{"formula": "monoclinic HfO2", "sg": "P21/c", "case": "In on Hf's site next to Lu on Hf's site, charge -1, spin 1/2, about C1 symmetry, nucleus: O with 3 Hf at 2.05 to 2.15 Å, 2.65 Å from the atom with the most spin", "xc": "r²SCAN on HSE06 geometries", "remark": "this charge is never the stable one", "quadrupole coupling eQVzz/h of ¹⁷O [MHz]": -1.72, "net spin on the atom (in its Voronoi cell) [electrons]": 0.101}
{"formula": "gaseous SiH3(OH)", "case": "name: silanol", "xc": "binary-encounter-Bethe (BEB) theory on G0W0 levels//ωB97X-D3(BJ)", "remark": "this method missed its lab check", "peak total electron-impact ionization cross section [Å²]": 6.11}